Pd1 Pt1 Se3 Te1 (P21, No. 4) by rev-vdW-DF2 → average distance between Te and its 3 nearest neighbours 2.611 Å